PET-OMat-S (machine-learned potential) gives P_Al⁰ in wurtzite AlP (supercell size: 36 atoms, chemical potential limit: P-rich) a defect formation energy of 1.61 eV. PET-OMat-S+D3(BJ) (machine-learned potential) predicts that a neutral As vacancy (site 1 of 4) in GaAlAs2 (space group Cm) (under -0.8% of biaxial strain in the (100) plane ({0001} on the underlying hexagonal axes), 32-atom cell, from the pure elements) has a defect formation energy of 3.18 eV. r2SCAN meta-GGA predicts that a neutral B vacancy (site 2 of 2) in AlBN2 (space group P3m1) (under -2% of biaxial strain in the (0001) plane (on the ordered crystal's own axes), 32-atom cell, from the pure elements) (remark: doubtful: it includes the strain energy of another functional's geometry) has a defect formation energy of 7.16 eV. PBE+D4 predicts that V_As⁰ (site 3 of 7) in Al6GaAs7 (space group Cm) (42-atom host supercell, chemical potentials taken from the elemental phases) (remark: doubtful: it includes the strain energy of another functional's geometry) has a defect formation energy of 3.50 eV.